crystal; symmetry; case; functional; E_vac − E_CBM [eV]
orthorhombic In2GaSb2As; Imm2; (100) surface, 8.8 Å slab; PBE; 3.8